First-principles data

Q: What does rev-vdW-DF2 give for outward diffusion of N at the stepped Ru(10-15) surface (the most weakly bound atom of an adsorbed layer of 4.9 N atoms/nm² (5 per cell), with the others left on the surface, from its most stable site 2.15 to 4.3 Å deep to that up to 2.15 Å deep) (remark: not checked against measurements; not the effective barrier, as the route passes a lower minimum that would trap the atom)?
A: The ETS − EIS without zero-point energy is 1.05 eV.

Q: What does rev-vdW-DF2 give for inward diffusion of S at the Si-terminated ZrSi2(021) surface (axes c < a < b, 1.6 S atoms/nm², from its most stable site up to 2.58 Å deep to that 2.58 to 5.16 Å deep) (remark: not checked against measurements; metastable, as a structure with a displaced host atom lies over 1 eV lower; a lower route may have been missed; the saddle leads to a state with a displaced host atom; not the effective barrier, as the route passes a lower minimum that would trap the atom)?
A: The ETS − EIS without zero-point energy is 1.83 eV.

Q: What does BEEF-vdW on rescaled rev-vdW-DF2 geometries give for inward diffusion of O at the Si-terminated C54-TiSi2(111) surface (axes a < b < c, the most weakly bound atom of an adsorbed layer of 4.4 O atoms/nm² (3 per cell), with the others left on the surface, from its most stable site up to 2.15 Å deep to that 2.15 to 4.3 Å deep) (remark: not checked against measurements; the clean surface is partly reconstructed; metastable, as a structure with a displaced host atom lies lower; not the effective barrier, as the route passes a lower minimum that would trap the atom)?
A: The ETS − EIS without zero-point energy is 1.39 eV.

Q: What does r2SCAN+rVV10 on rescaled rev-vdW-DF2 geometries give for outward hopping of H atoms at the CoSi(100) surface with Co/Si termination (10.3 hydrogen adatoms per square nanometer (8 per cell), all left on the surface but the most weakly bound, which reaches its best buried site no deeper than 2.15 Å from its best site 2.15 to 4.3 Å down) (remark: not checked against measurements; the slab may have a lower magnetic state; metastable, as a structure with two adatoms bonded lies lower; a lower minimum on the inner side makes the barrier from there higher; not the effective barrier, as the route passes a lower minimum that would trap the atom)?
A: The ETS − EIS without zero-point energy is 0.63 eV.

Q: What does rev-vdW-DF2 give for inward diffusion of F at the Ru/Si-terminated CsCl-type RuSi(110) surface (most weakly bound atom of a 9.6 atoms/nm² F adlayer (7 per cell), the rest remaining adsorbed, from its most stable subsurface site within 2.15 Å of the surface to its most stable site at a depth of 2.15–4.3 Å) (remark: not checked against measurements; a host atom moved far off its site; metastable, as a structure with a displaced host atom lies over 1 eV lower; the saddle leads to a state with a displaced host atom; not the effective barrier, as the route passes a lower minimum that would trap the atom)?
A: The ETS − EIS without zero-point energy is 0.18 eV.

Q: What does RPBE on rescaled rev-vdW-DF2 geometries give for hydrogen diffusion from below toward the Rh(100) surface (least strongly bound atom of the H adlayer (10.4 nm⁻², 6 per cell), from its lowest-energy site within 2.15 Å below the surface to its lowest-energy adsorption site, other adatoms remaining on the surface) (remark: not checked against measurements; the saddle leads to a state with another adatom moved; not the effective barrier, as the route passes a lower minimum that would trap the atom)?
A: The ETS − EIS without zero-point energy is 0.19 eV.

Q: What does RPBE on rescaled rev-vdW-DF2 geometries give for fluorine in-diffusion at Cu(111) (most weakly bound atom of a 5.9 atoms/nm² F adlayer (3 per cell), the rest remaining adsorbed, from its most stable subsurface site within 2.15 Å of the surface to its most stable site at a depth of 2.15–4.3 Å) (remark: not checked against measurements; a host atom moved far off its site; metastable, as a structure with another adatom moved lies lower; the saddle leads to a state with a displaced host atom; not the effective barrier, as the route passes a lower minimum that would trap the atom)?
A: The ETS − EIS without zero-point energy is 0.42 eV.